Simulation summary

## an adlayer of N(CH3)2 on Al/Sc-terminated Al3Sc(111), 1.16 nm² cell
RPBE//rev-vdW-DF2 results
remark: not checked against measurements; the surface itself rearranges
mean formation energy per adsorbate (6.0 per nm², against CH4(g), NH3(g) and H2(g)): 2.89 eV